Simulation summary

1. ilmenite-type ZnMnO3: PBE magnetic moment 0.00 μ_B/atom
2. Ba2Zn15Al2 (No. 166): r2SCAN magnetic moment 0.00 μ_B/atom
3. GdPdGe2 (No. 63): r2SCAN magnetic moment 0.00 μ_B/atom
4. NbNiSi (No. 62): r2SCAN magnetic moment 0.00 μ_B/atom
5. Sb2(NH3)NHCl12 (No. 1): r²SCAN+D4 magnetic moment 0.00 μ_B/atom
6. FeTcO3 (No. 33): HSE06 magnetic moment 0.00 μ_B/atom
7. CsCl-type LuPd: PBE magnetic moment 0.00 μ_B/atom
8. LaNiAsO (No. 129): r2SCAN magnetic moment 0.00 μ_B/atom
9. Li2PtS3 (No. 12): PBE magnetic moment 0.00 μ_B/atom
10. CaMgNi4H4 (No. 31): r2SCAN magnetic moment 0.00 μ_B/atom
11. Li2Ag5F12 (No. 2): r2SCAN magnetic moment 0.00 μ_B/atom
12. Sr3AgFe2O8 (No. 25): r2SCAN magnetic moment 0.00 μ_B/atom
13. TmPt4Ag (F-43m): r2SCAN (remark: 4f moments left out) magnetic moment 0.00 μ_B/atom
14. Ru2CrSi (Fm-3m): PBE magnetic moment 0.00 μ_B/atom
15. cadmium gallium telluride (No. 121): HSEsol magnetic moment 0.00 μ_B/atom
16. MnCrO4 (Pc): r²SCAN+U magnetic moment 0.83 μ_B/atom; vs experiment: Mn0.5Cr0.5O2 (alloy, orthorhombically distorted rutile, CaCl2 type, Pnnm): saturation moment per atom 0.107 μB